Calculated properties

| Formula | Symmetry | System | Method | Remark | Result |
|---|---|---|---|---|---|
| InGaZnO₄ in the amorphous state | - | O atom (bonded to 2 In and 1 Ga; 2.60 Å from the defect) at an O vacancy (charge 0; the missing O was bonded to 3 In and 1 Zn; nearest metals In at 1.7 Å, Zn at 1.7 Å, In at 2.3 Å, In at 2.6 Å and Ga at 3.6 Å) | r2SCAN meta-GGA | not checked against measurements; a learned potential made the glass; with the core hole its sign may differ | initial-state O 1s binding-energy shift (relative to its element's mean in the defect-free film) -0.34 eV; initial-state O 1s binding-energy shift (relative to the same atom without the defect) 0.03 eV |
| alpha-quartz SiO₂ | P3₂21, no. 154 | B–N defect pair (B(Si)–N(O)), charge +1, spin 1/2, about C1 symmetry, nucleus: O with 1 B at 1.32 Å and 1 Si at 1.65 Å, 2.4 Å from the atom with the most spin | PBEsol on HSE06 geometries | - | isotropic ¹⁷O hyperfine coupling a -9.57 MHz; axial ¹⁷O hyperfine coupling b (A∥ = a + 2b) -2.35 MHz; quadrupole coupling eQVzz/h of ¹⁷O -4.79 MHz; net spin on the atom (in its Voronoi cell) 0.014 electrons |